crystal & symmetry & method & mean distance from the C site to its 4 nearest neighbours [Å] \\
\hline
CSi2 & C2/m & PBE & 1.853 \\
C2Ge3Si3 & Cm & PBEsol & 1.908 \\
C3Si5 & Pm & PBE & 1.900 \\
SnCSi & Pm & PBE & 1.899 \\